1. (101) face of alpha-cristobalite SiO$_2$ carrying 4.9 hydroxyls per square nanometre as single silanols, surface O atom (bonded to Si, and to Al of the adsorbate; 0.3 Å below the adsorbate-free surface's top heavy atom) beside reacted Al(NEt2)3 (turned into C12H31AlN3 (with H from the slab, on O)), areal coverage of 0.61 per square nanometer: r²SCAN ΔSCF on r²SCAN+rVV10 geometries (remark: its lab check passed, but had no case like this; other products may be lower) core-level O 1s binding energy (from the vacuum level of the adsorbate-free surface, calibrated to one measured line) 536.84 eV, core-level O 1s binding-energy shift (relative to the substrate's own line) -1.13 eV, initial-state part of the O 1s shift (relative to the substrate's own line) -0.77 eV, final-state (screening) part of the O 1s shift (relative to the substrate's own line) -0.36 eV